{"compound": "an N vacancy near the interface of SiO2 on the polar faces of Al0.25Ga0.75N", "system": "5.8 Å into the Al0.25Ga0.75N from interface 2, the N face, (000-1), of Al0.25Ga0.75N against SiO2, at a site bonded to 2 Al + 2 Ga", "method": "hybrid DFT (HSE06)", "remark": "one site in one model; a metastable level; includes a wider rearrangement of the stack; this method missed its lab check", "trap energy ET − Ev in Al₀.₂₅Ga₀.₇₅N band-edge reference, vertical transition +2 → +1 [eV]": 1.81, "E_rel (q: +2 → +1, after the vertical transition) [eV]": 1.09, "trap energy ET − Ev in Al₀.₂₅Ga₀.₇₅N band-edge reference, vertical transition +1 → +2 [eV]": -0.21, "E_rel (q: +1 → +2, after the vertical transition) [eV]": 0.93, "configuration coordinate displacement ΔQ for the +2/+1 transition [amu^½ Å]": 3.9}